Simulation summary

W segregant at the N-terminated Rh(111)/WC-type TaN(0001) coincidence interface, most stable site, one solute atom per 1.00 nm², matched at 16:13 surface cells, rotated by 13.9°, TaN strained by 1.5% and 1.5% by DFT (r2SCAN) (remark: an idealized interface, with no sites tried inside the TaN) => shortest W-Rh distance from the solute 2.64 Å, Bader charge of the W solute 1.22 e, Hirshfeld magnetic moment of the W solute 0.00 μB, Voronoi volume of the W solute 13.4 Å³